Computed values

With r2SCAN+rVV10, we obtain for CsAg2PS4 in Ama2 a formation enthalpy of -0.58 eV/atom. Calculations on K2Li5Sb2 in P-3m1 with r2SCAN yield a 300 K resistivity of 8-nm-wide square nanowires calculated with the r²SCAN functional of 76.1 micro-ohm cm.